DFT results

## Ge dangling bond back-bonded to two Ge and one O near the Al₂O₃/Ge(001) interface, 0.3 Å into the Ge from interface 2, the lower (001) face of Ge against Al2O3, total charge 0, reaction: Ge-H + HF → Ge-F + H2
RPBE results
remark: one path at one site in one model; the reactants have a lower arrangement; not checked against measurements
E(initial) w.r.t. isolated passivated site (q = 0) + gas-phase HF: 0.81 eV

## a Si dangling bond (backed by two O and one Si) near the interface of SiO2 on Si(111), 1.4 Å into the amorphous SiO2 from interface 1, total charge 0, reaction: Si-H + HF → Si-F + H2
DFT-r2SCAN results
remark: one path at one site in one model; not checked against measurements
E(initial) w.r.t. isolated passivated site (q = 0) + gas-phase HF: -0.12 eV
saddle-point energy measured from the neutral passivated site and a gas-phase HF molecule at infinite separation: 0.86 eV
ΔE_rxn (separated reactants → separated products): -1.51 eV

## dangling bond of N3≡Ga• type near the SiO₂ interface with both polar faces of Al₀.₂₅Ga₀.₇₅N, 0.6 Å into the Al0.25Ga0.75N from interface 1, the metal face, (0001), of Al0.25Ga0.75N against SiO2, total charge 0, reaction: among the atoms of Ga-H + HF, a step that breaks Ga-H and F-H and forms Al-F and H-H
DFT-HSE06 results
remark: one path at one site in one model; an end point may not be fully relaxed; the path dips below its start; not checked against measurements
E(initial) w.r.t. isolated passivated site (q = 0) + gas-phase HF: -0.47 eV

## As_2O≡Ga• centre near the interface of Al₂O₃ on Ga-terminated GaAs(001), 0.8 Å into the GaAs from interface 1, the upper cation-terminated (001) face of GaAs against Al2O3, total charge 0, reaction: among the atoms of Ga-H + HF, a step that breaks Ga-H, Al-O, Al-O, O-Al and F-H and forms Ga-O, O-Al, O-Al, Al-F, Al-F, Al-O, Al-O and H-H
DFT-r2SCAN results
remark: one path at one site in one model; the start is hardly a minimum; not checked against measurements
E(initial) w.r.t. isolated passivated site (q = 0) + gas-phase HF: 0.78 eV